DFT results

Q: What does HISS give for a Sb substitutional neighboring a F interstitial in elemental silicon (Si) (spin magnetic moments of 0 and 1 μB in charge states +2 and +1, respectively) (remark: one charge is never the lowest (negative U); the pair isn't bound at some charges; such barriers missed their lab check, and real ones can be far lower)?
A: The classical hole capture barrier at charge +1 from the configuration coordinate diagram is 0.29 eV.

Q: What does DD-PBE0 on HSE06 geometries give for Mg substituting for Hf neighboring Ta substituting for Hf in ferroelectric orthorhombic hafnium dioxide (charge -2, spin 1/2, about C1 symmetry, nucleus: Hf with 7 O at 2.04 to 2.23 Å, 3.45 Å from the atom with the most spin) (remark: hardly checked against measurements for such a metal; the electron may be partly the host's own; the isotropic part lacks core polarization)?
A: The ¹⁷⁷Hf isotropic hyperfine parameter a_iso is 21.9 MHz and the axial part (A∥ − A_iso)/2 of the ¹⁷⁷Hf hyperfine tensor is -0.46 MHz.